Nb1 P1 (I41md, no. 109), freestanding 1.09 nm thick membrane with (112) surface orientation, made, 10 atomic planes, different top and bottom terminations (top: Nb), ordered array of 3.4 H adatoms per nm² on the upper surface
functional: PBEsol on rescaled r2SCAN geometries
remark: not checked against measurements
adsorption energy per H atom relative to ½ H2 (negative = bound, no ZPE): -0.98 eV

Au (Fm-3m, no. 225), freestanding 0.71 nm thick membrane with (111) surface orientation, made, 3-atomic-layer slab, ordered H adsorption on the top side at a coverage of 6.8 × 10¹⁴ atoms/cm²
functional: PBEsol on rescaled r2SCAN geometries
remark: not checked against measurements
adsorption energy per H atom relative to ½ H2 (negative = bound, no ZPE): -0.03 eV

Co1 Si1 (P213, no. 198), freestanding 0.62 nm thick membrane with (110) surface orientation, made, 12 atomic layers, Si-terminated on both faces and cut 0.58 Å above the next Co/Si layer, with an ordered H adlayer of 3.7 atoms/nm² on the top face
functional: PBEsol on rescaled r2SCAN geometries
remark: not checked against measurements
adsorption energy per H atom relative to ½ H2 (negative = bound, no ZPE): -0.52 eV